Simulation summary

| compound | case | method | remark | log10 of the lowest-barrier hop's rate per second (charge 0, from two H on metals to one H on metal and a hydroxyl, at 100 °C) | log10 of the lowest-barrier hop's rate per second (charge 0, from two H on metals to one H on metal and a hydroxyl, at 250 °C) | log10 of the lowest-barrier hop's rate per second (charge 0, from two H on metals to one H on metal and a hydroxyl, at 400 °C) |
|---|---|---|---|---|---|---|
| O vacancy holding two H in amorphous In-Ga-Zn oxide (In:Ga:Zn = 1:1:4) | mean of the values at the individual sites | DD-PBE0 + transition-state theory with r2SCAN prefactors | a learned potential made the glass; not checked against measurements | -6.6 | -1.1 | 2.1 |